DFT results

Mg3Hg2O5 (space group #166); DFT (PBEsol) (remark: doubtful); orientationally averaged effective hole mass (harmonic average) 1.014 m0
Sr2LuPO6 (space group #225); DFT (PBEsol) (remark: doubtful); orientationally averaged effective hole mass (harmonic average) 1.504 m0
CaMg2AsBi (space group #156); DFT (PBEsol); orientationally averaged effective hole mass (harmonic average) 0.176 m0; arithmetic mean of the Voigt and Reuss shear moduli 29.05 GPa; polycrystalline Young's modulus (Hill) 71.62 GPa; second-order elastic constant C11 84.27 GPa; second-order elastic constant C12 31.69 GPa
KGaGeSeS3 (space group P1); DFT (LDA) (remark: doubtful); orientationally averaged effective hole mass (harmonic average) 1.010 m0
K2CdSiO4 (space group #82); vdW-DF3-opt2; orientationally averaged effective hole mass (harmonic average) 4.131 m0
AgAcPb2Se4 (space group #139); TASK; orientationally averaged effective hole mass (harmonic average) 0.355 m0
AlInGa2Sb3As (space group #8); mBJ; orientationally averaged effective hole mass (harmonic average) 0.140 m0
BeCd3TeS3 (space group R3m); GAM (remark: doubtful); orientationally averaged effective hole mass (harmonic average) 0.488 m0
SrSnP2O8 (space group #12); r2SCAN+D3(BJ) (remark: doubtful); orientationally averaged effective hole mass (harmonic average) 2.070 m0
BSiPN4 (space group R3); optPBE-vdW; orientationally averaged effective hole mass (harmonic average) 1.203 m0; arithmetic mean of the Voigt and Reuss shear moduli 86.74 GPa; polycrystalline Young's modulus (Hill) 228.0 GPa; second-order elastic constant C11 438.1 GPa; second-order elastic constant C12 107.0 GPa
Rb2SiH6 (space group #225); DFT (LDA); orientationally averaged effective hole mass (harmonic average) 1.075 m0; arithmetic mean of the Voigt and Reuss shear moduli 12.45 GPa; polycrystalline Young's modulus (Hill) 31.93 GPa; second-order elastic constant C11 39.16 GPa; second-order elastic constant C12 17.06 GPa
CsKPdH2 (space group #107); DFT (PBEsol); orientationally averaged effective hole mass (harmonic average) 1.745 m0; arithmetic mean of the Voigt and Reuss shear moduli 5.33 GPa; polycrystalline Young's modulus (Hill) 14.04 GPa; second-order elastic constant C11 27.94 GPa; second-order elastic constant C12 12.75 GPa
CaCd2ZnTe4 (space group R3m); BEEF-vdW; orientationally averaged effective hole mass (harmonic average) 0.392 m0
Li4AgAu3S4 (space group C2/m); EV93; orientationally averaged effective hole mass (harmonic average) 0.477 m0
Au2In2Te3Se (space group P1); DFT (PBEsol); orientationally averaged effective hole mass (harmonic average) 0.650 m0; arithmetic mean of the Voigt and Reuss shear moduli 12.52 GPa; polycrystalline Young's modulus (Hill) 32.33 GPa; ω_max(Γ) of the simulation cell 186.8 1/cm; mixing enthalpy with respect to P1 AuInTe2 and P1 AuInSe2 9.308 meV/atom; Poisson's ratio (Voigt–Reuss–Hill average) 0.291
Ca3S2BrCl (space group #8); r2SCAN-L (remark: doubtful); orientationally averaged effective hole mass (harmonic average) 1.033 m0
LaNiBi (space group F-43m); DFT (PBEsol); orientationally averaged effective hole mass (harmonic average) 0.178 m0; arithmetic mean of the Voigt and Reuss shear moduli 42.40 GPa; polycrystalline Young's modulus (Hill) 108.3 GPa; second-order elastic constant C11 181.0 GPa; second-order elastic constant C12 31.09 GPa
CdMgSSe (space group #115); TASK; orientationally averaged effective hole mass (harmonic average) 0.616 m0
In3AsS3 (space group Cm); DFT (r2SCAN) (remark: doubtful); orientationally averaged effective hole mass (harmonic average) 0.710 m0
Pt4I5Br3 (space group #1); DFT (PBEsol) (remark: doubtful); orientationally averaged effective hole mass (harmonic average) 0.760 m0
Ca4NBiTe (space group #63); r2SCAN+rVV10; orientationally averaged effective hole mass (harmonic average) 0.266 m0
TiHf2O6 (space group #162); DFT (PBEsol); orientationally averaged effective hole mass (harmonic average) 0.776 m0; arithmetic mean of the Voigt and Reuss shear moduli 113.4 GPa; polycrystalline Young's modulus (Hill) 289.6 GPa; second-order elastic constant C11 394.4 GPa; second-order elastic constant C12 178.9 GPa
Al6PAs4Sb (space group #156); LDA+SOC (remark: doubtful: the gap is so narrow that the bands may be inverted); orientationally averaged effective hole mass (harmonic average) 0.252 m0
Sc2SnSi3O11 (space group P1); r2SCAN+D3(BJ) (remark: doubtful); orientationally averaged effective hole mass (harmonic average) 5.113 m0